First-principles data

r²SCAN+rVV10 run on AgAlTeSe (Cc), (11-1) slab, terminated by Se over Al, from the bulk band edges finished: electron affinity = 3.98 eV
r²SCAN+rVV10 run on BaCaAs2 (P-6m2), (10-10) slab, terminated by Ca over 2 As, from the bulk band edges finished: electron affinity = 2.27 eV